Computed values

According to r²SCAN, FeNbF6 (space group P-1) has a formation energy of -2.92 eV/atom.

At the r²SCAN level, Tl3VO4 (space group R3m) shows a formation energy of -1.68 eV/atom.